Computed values

1. monoclinic Ca2BiF(110) surface (space group P2_1/c), 10.6 Å thick film: DFT-PBEsol ionisation energy 3.93 eV
2. SrPtO3 (space group R-3), (11-20) surface, 11.1 Å film: DFT (r2SCAN) ionisation energy 4.72 eV
3. trigonal Sn3SeTe2(11-20) surface (space group P-3m1), 8.7 Å thick film: revTPSS ionisation energy 4.57 eV
4. KCuCl2, (11-20) slab, with a thickness of about 10 Å, orientation given in the ordered crystal's own axes: DFT (r2SCAN) ionisation energy 5.39 eV
5. orthorhombic CuAsSe2(100) surface (space group Pna2_1), 7.6 Å thick film: hybrid DFT (HSE06) ionisation energy 5.53 eV
6. orthorhombic Sc2O2ClBr (space group Pmm2), freestanding sheet, 1 ML: HISS (remark: doubtful) ionisation energy 8.66 eV
7. rhombohedral Na2Li2PbSb2(0001) surface (space group R-3m), 8.4 Å thick film: MS2 ionisation energy 2.63 eV
8. monoclinic Mg2Nb2O7(010) surface (space group C2/m), 4.4 Å thick film: r2SCAN+rVV10 ionisation energy 6.84 eV
9. monoclinic Rb3LuF6(010) surface (space group C2/m), 6.6 Å thick film: hybrid DFT (HSE06) ionisation energy 8.25 eV
10. orthorhombic Cd3Hg2SeTe4(100) surface (space group Imm2), 9.1 Å thick film: vdW-DF3-opt2 ionisation energy 5.30 eV
11. trigonal MgZn2F6(10-10) surface (space group P-31m), 13.3 Å thick film: HSEsol ionisation energy 9.29 eV
12. Na4TlI5 (space group Immm), (010) surface, 13.2 Å film: DFT-PBEsol ionisation energy 5.50 eV
13. α-cristobalite SiO2 (space group P41212), (001) surface, 7.0 Å film: SCAN ionisation energy 8.39 eV [experiment: SiO2 (amorphous): ionisation energy 9.4 eV]
14. CsAuTe (space group Pmma), (001) surface, 14.5 Å film: DFT-PBEsol ionisation energy 3.52 eV
15. trigonal KBiS2(10-10) surface (space group P-3m1), 7.0 Å thick film: sX-LDA ionisation energy 5.75 eV
16. tetragonal BaBiS2F(100) surface (space group P4/nmm), 10.3 Å thick film: DFT (LDA) ionisation energy 4.52 eV